Pt4Se3S (Pm-3m)
functional: GFN1-xTB (tight binding)
density of states within about 0.4 eV of the Fermi energy: 0.632 states/eV per atom
maximum zone-centre vibrational frequency of the computational cell: 232.9 cm^-1

tetragonal BaAgIn₆ (P4/mmm, #123)
functional: r2SCAN
density of states within about 0.4 eV of the Fermi energy: 0.317 states/eV per atom

tetragonal Ag₃Al₅ (P4̄m2, #115), Cd_Ag defect (next to 4 Ag and 8 Al), 1/12 substitution
functional: HSE06
density of states within about 0.4 eV of the Fermi energy: 0.325 states/eV per atom

A15 V₃Ge (Pm3̄n, #223), Be_Ge defect, 1/8 substitution
functional: r2SCAN+SOC
density of states within about 0.4 eV of the Fermi energy: 1.230 states/eV per atom

cubic Pt₇Pd (Fm3̄m, #225), Au_Pt defect (next to 12 Pt), 1/28 substitution
functional: HSE06
density of states within about 0.4 eV of the Fermi energy: 1.206 states/eV per atom

MgAu8Al2 (P-1)
functional: PBEsol
density of states within about 0.4 eV of the Fermi energy: 0.235 states/eV per atom

tetragonal Ti₂TaCo₃ (P4/mmm, #123)
functional: r2SCAN
density of states within about 0.4 eV of the Fermi energy: 0.937 states/eV per atom

Sc6ZrS8 (Fm-3m)
functional: r2SCAN
density of states within about 0.4 eV of the Fermi energy: 0.487 states/eV per atom